Computed values

Formula  Symmetry  System  Functional  Remark  Result
RbAgHgTe<sub>2</sub>  I-4m2, No. 119  -  HSE  -  calculated bandgap energy 0.9 eV
SrMg2P2  I4/mmm  -  HSE  -  formation energy -0.9 eV/atom
Sn<sub>3</sub>As<sub>4</sub>  P-43m, No. 215  at 3 GPa  LDA  without LO-TO splitting  highest optical phonon frequency at Γ 237 cm⁻¹
CsCuSe  Cmcm  -  HLE17  doubtful  direction-averaged hole mass m<sub>h</sub> (harmonic mean) 0.901 mₑ
GaAs<sub>5</sub>Se<sub>6</sub>Te<sub>3</sub>  P3m1, No. 156  -  MACE-MPA-0+D3(BJ) (machine-learned potential)  without LO-TO splitting  highest optical phonon frequency at Γ 242 cm⁻¹
Sc<sub>2</sub>AlNbO<sub>7</sub>  C2/m, No. 12  C2/m order with 100% unlike pairs  optPBE-vdW  -  formation energy -3.4 eV/atom
monoclinic Ga<sub>2</sub>S<sub>3</sub>  Cc, No. 9  -  r²SCAN  doubtful  direction-averaged hole mass m<sub>h</sub> (harmonic mean) 0.882 mₑ
CrRh3  Pm-3m  spins parallel  LDA  -  mean atomic volume 13 A^3/atom
Sc2TiBiO6  R3  -  r²SCAN  -  direction-averaged hole mass m<sub>h</sub> (harmonic mean) 3.904 mₑ; maximum site-projected spin moment 0.364 μ_B
La<sub>2</sub>NiSb  Pnma, No. 62  +1% uniaxial strain along [001]  HSE  -  electronic density of states near the Fermi level (within about 0.4 eV) 0.622 states/eV per atom; strain energy 0.406 meV/atom; applied uniaxial stress (σ > 0 for tension) 0.481 GPa
SnTeS<sub>4</sub>  P1, No. 1  -  HSE06+D3  -  configurational energy (C2/m ordering taken as zero) -13.77 meV/atom
ScTaP<sub>2</sub>  P4/mmm, No. 123  -  HSE  -  calculated bandgap energy 0.0 eV
Cu<sub>2</sub>STe  R3m, No. 160  at 1.5 GPa  r²SCAN  -  electronic density of states near the Fermi level (within about 0.4 eV) 0.698 states/eV per atom
MgPb<sub>3</sub>S<sub>2</sub>SeTe  I4mm, No. 107  -0.8% uniaxial strain along [110]  r2SCAN0  -  onset energy of strong light absorption (abs. coeff. 10/μm) 2.834 eV; reflectance R at λ = 589 nm 31.00 %; optical constant n at 589 nm 3.512; extinction coefficient k at 589 nm 0.000; optical constant n at 193 nm 1.511; extinction coefficient k at 193 nm 2.216
WCuNi<sub>6</sub>  P4/mmm, No. 123  -  r2SCAN-L  doubtful: it includes the strain energy of another functional's geometry  formation energy 0.0 eV/atom
Hf<sub>3</sub>Sn  P6<sub>3</sub>/mmc, No. 194  -  r²SCAN  -  calculated density 12.65 g/cm^3; avg. NN distance r<sub>NN</sub> 3.116 angstrom; unit-cell edge length a 6.245 angstrom; c 5.086 angstrom; average nearest-neighbor distance at the 12-coordinate Hf site 3.120 angstrom